{"formula": "AlN (wurtzite), Mg content 8.33% and Zr content 8.33% of cation sites", "case": "(0001) thin film under -2% biaxial strain, one quasirandom Al40Mg4Zr4N48 supercell", "xc": "PBEsol", "remark": "not checked against measurements", "static relative permittivity ε_r normal to c at constant strain": 8.93, "clamped static relative permittivity along the c axis": 11.29}
{"formula": "AlN (wurtzite), Mg content 25% and Si content 25% of cation sites", "case": "zero external stress, random alloy modelled by one Al24Mg12Si12N48 SQS", "xc": "PBEsol", "static relative permittivity ε_r normal to c at constant strain": 8.81, "clamped static relative permittivity along the c axis": 10.13}
{"formula": "boron-doped wurtzite Ga0.75Sc0.25N (4.17% of cation sites)", "case": "zero external stress, random alloy modelled by one Ga34Sc12B2N48 SQS", "xc": "LDA", "remark": "not checked against measurements", "static relative permittivity ε_r normal to c at constant strain": 10.84, "clamped static relative permittivity along the c axis": 13.27}
{"formula": "scandium-doped wurtzite GaN (41.7% of cation sites)", "case": "(0001) thin film under -3% biaxial strain, one quasirandom Ga28Sc20N48 supercell", "xc": "PBEsol", "remark": "not checked against measurements", "static relative permittivity ε_r normal to c at constant strain": 11.12, "clamped static relative permittivity along the c axis": 12.73}
{"formula": "AlN (wurtzite), Mg content 8.33% and Ti content 8.33% of cation sites", "case": "(0001) thin film under +1% biaxial strain, one quasirandom Al40Mg4Ti4N48 supercell", "xc": "r2SCAN+rVV10", "remark": "not checked against measurements", "static relative permittivity ε_r normal to c at constant strain": 8.72, "clamped static relative permittivity along the c axis": 11.29}
{"formula": "wurtzite AlN with In on 8.33% of the cation sites and Y on 8.33% of the cation sites", "case": "stress-free, one quasi-random Al40In4Y4N48 cell", "xc": "HSE06", "static relative permittivity ε_r normal to c at constant strain": 8.67, "clamped static relative permittivity along the c axis": 10.37}
{"formula": "yttrium-doped wurtzite GaN (16.7% of cation sites)", "case": "(0001) thin film under -2% biaxial strain, one quasirandom Ga40Y8N48 supercell", "xc": "LDA", "remark": "not checked against measurements", "static relative permittivity ε_r normal to c at constant strain": 10.55, "clamped static relative permittivity along the c axis": 12.13}
{"formula": "ZnO (wurtzite), Li content 16.7% and In content 16.7% of cation sites", "case": "zero external stress, random alloy modelled by one Zn32Li8In8O48 SQS", "xc": "r2SCAN+rVV10", "remark": "not checked against measurements", "static relative permittivity ε_r normal to c at constant strain": 9.88, "clamped static relative permittivity along the c axis": 12.80}
{"formula": "wurtzite Al0.75Sc0.25N with Hf on 4.17% of the cation sites and C on 4.17% of the anion sites", "case": "zero external stress, random alloy modelled by one Al34Sc12Hf2C2N46 SQS", "xc": "LDA", "static relative permittivity ε_r normal to c at constant strain": 9.73, "clamped static relative permittivity along the c axis": 14.45}
{"formula": "AlN (wurtzite), Ca content 12.5% and Sn content 12.5% of cation sites", "case": "zero external stress, random alloy modelled by one Al36Ca6Sn6N48 SQS", "xc": "r²SCAN", "static relative permittivity ε_r normal to c at constant strain": 9.11, "clamped static relative permittivity along the c axis": 10.59}
{"formula": "wurtzite AlN with Si on 18.8% of the cation sites and compensating vacancies on 6.25% of the cation sites", "case": "stress-free, one quasi-random Al36Si9N48 cell", "xc": "LDA", "static relative permittivity ε_r normal to c at constant strain": 8.29, "clamped static relative permittivity along the c axis": 10.26}
{"formula": "AlN (wurtzite), Ca content 16.7% and Si content 16.7% of cation sites", "case": "(0001) thin film under +2% biaxial strain, one quasirandom Al32Ca8Si8N48 supercell", "xc": "r2SCAN+rVV10", "remark": "not checked against measurements", "static relative permittivity ε_r normal to c at constant strain": 9.71, "clamped static relative permittivity along the c axis": 10.73}
{"formula": "wurtzite GaN with Y on 33.3% of the cation sites", "case": "(0001) film at 0% biaxial strain, one quasi-random Ga32Y16N48 cell", "xc": "r2SCAN+rVV10", "remark": "not checked against measurements", "static relative permittivity ε_r normal to c at constant strain": 11.60, "clamped static relative permittivity along the c axis": 15.05}
{"formula": "GaN (wurtzite), Mg content 25% and Nb content 12.5% of cation sites", "case": "zero external stress, random alloy modelled by one Ga30Mg12Nb6N48 SQS", "xc": "LDA", "remark": "not checked against measurements", "static relative permittivity ε_r normal to c at constant strain": 11.17, "clamped static relative permittivity along the c axis": 13.31}
{"formula": "indium-doped wurtzite GaN (50% of cation sites)", "case": "zero external stress, random alloy modelled by one Ga24In24N48 SQS", "xc": "HSE06", "remark": "not checked against measurements", "static relative permittivity ε_r normal to c at constant strain": 10.57, "clamped static relative permittivity along the c axis": 11.80}
{"formula": "yttrium-doped wurtzite AlN (8.33% of cation sites)", "case": "(0001) thin film under +2% biaxial strain, one quasirandom Al44Y4N48 supercell", "xc": "PBEsol", "remark": "not checked against measurements", "static relative permittivity ε_r normal to c at constant strain": 9.34, "clamped static relative permittivity along the c axis": 11.62}
{"formula": "wurtzite GaN with Lu on 8.33% of the cation sites", "case": "(0001) film at +2% biaxial strain, one quasi-random Ga44Lu4N48 cell", "xc": "LDA", "remark": "not checked against measurements", "static relative permittivity ε_r normal to c at constant strain": 10.62, "clamped static relative permittivity along the c axis": 11.86}
{"formula": "w-AlN:B with B at 8.33% of cation sites, located in every other (0001) cation plane", "case": "no applied stress or strain, modeled with an Al44B4N48 cell", "xc": "r2SCAN+rVV10", "static relative permittivity ε_r normal to c at constant strain": 8.45, "clamped static relative permittivity along the c axis": 9.41}
{"formula": "lanthanum-doped wurtzite GaN (16.7% of cation sites)", "case": "(0001) thin film under 0% biaxial strain, one quasirandom Ga40La8N48 supercell", "xc": "LDA", "remark": "not checked against measurements", "static relative permittivity ε_r normal to c at constant strain": 13.08, "clamped static relative permittivity along the c axis": 14.87}
{"formula": "AlN (wurtzite), Mg content 12.5% and Si content 12.5% of cation sites", "case": "zero external stress, random alloy modelled by one Al36Mg6Si6N48 SQS", "xc": "r2SCAN+rVV10", "static relative permittivity ε_r normal to c at constant strain": 8.05, "clamped static relative permittivity along the c axis": 9.37}
{"formula": "wurtzite GaN with Be on 4.17% of the cation sites and O on 4.17% of the anion sites", "case": "zero external stress, random alloy modelled by one Ga46Be2N46O2 SQS", "xc": "r²SCAN", "remark": "not checked against measurements", "static relative permittivity ε_r normal to c at constant strain": 9.90, "clamped static relative permittivity along the c axis": 10.65}
{"formula": "yttrium-doped wurtzite Ga0.75Sc0.25N (16.7% of cation sites)", "case": "zero external stress, random alloy modelled by one Ga28Sc12Y8N48 SQS", "xc": "PBEsol", "remark": "not checked against measurements", "static relative permittivity ε_r normal to c at constant strain": 12.09, "clamped static relative permittivity along the c axis": 16.47}
{"formula": "wurtzite Zn0.67Mg0.33O with Sn on 4.17% of the cation sites and compensating vacancies on 4.17% of the cation sites", "case": "stress-free, one quasi-random Zn28Mg16Sn2O48 cell", "xc": "r²SCAN", "remark": "not checked against measurements", "static relative permittivity ε_r normal to c at constant strain": 7.34, "clamped static relative permittivity along the c axis": 10.27}
{"formula": "wurtzite AlN doped with Ge (6.25% of cation sites), charge-compensated by cation vacancies (2.08% of cation sites)", "case": "zero external stress, random alloy modelled by one Al44Ge3N48 SQS", "xc": "HSE06", "static relative permittivity ε_r normal to c at constant strain": 7.88, "clamped static relative permittivity along the c axis": 10.00}